Simulation summary

| Compound | Symmetry | Case | Theory | Calculated electronic band gap [eV] |
|---|---|---|---|---|
| NaLi2Sb | Fm-3m | (110) surface, 21.5 Å film | HISS+SOC | 1.43 |